At the r2SCAN shifted to the HSE06 gap level, monoclinic MgSeO3·2H2O (P21/c) shows a zero-frequency electronic refractive index of 1.66, an electronic part of the relative permittivity (ε_el) of 2.76, an index of refraction at 589 nm of 1.68, a Δn (long-wavelength limit) of 0.069, an optical birefringence at 589 nm of 0.073 and an Abbe value of 49.
At the r2SCAN+rVV10 shifted to the HSE06 gap level, rhombohedral NaCdCl3 (R-3) shows a zero-frequency electronic refractive index of 1.74, an electronic part of the relative permittivity (ε_el) of 3.01, an index of refraction at 589 nm of 1.76, a Δn (long-wavelength limit) of 0.011, an optical birefringence at 589 nm of 0.012 and an Abbe value of 40.